DFT results

Formula; Symmetry; System; Theory; Remark; Result
tetragonal Mg₂WCu₃; P4/mmm; -; GGA-PBEsol; without LO-TO splitting; top zone-centre optical mode 264 cm-1
Cs2SrF4; I4/mmm; +1% biaxial strain in the (001) plane; HSE; -; "computed direct gap E_g,dir 7.577 eV; strain energy 0.956 meV atom⁻¹; average in-plane stress (tensile positive) 0.617 GPa"